Ca₂W₃O₈ (Cm, no. 8) was studied in r2SCAN+U, where its maximum polar-mode LO frequency ωLO equals 777 cm-1.

LaC₆N₉ (lanthanum dicyanamide) (Cmcm, no. 63) was studied in r²SCAN, where its maximum polar-mode LO frequency ωLO equals 2340 cm-1.